## monoclinic hafnia, pair made of fluorine in an interstitial position and lanthanum incorporated on the hafnium sublattice
DFT-HSE06 results
remark: the host may rearrange around La_Hf–F_i(0)
net spin moment at charge 0: 0 μB

## strontium metatantalate(110) surface in C2/m, no. 12, outermost layer O, subsurface O and Ta, from the bulk band edges
DFT-HSE06 results
VBM depth below vacuum: 7.98 eV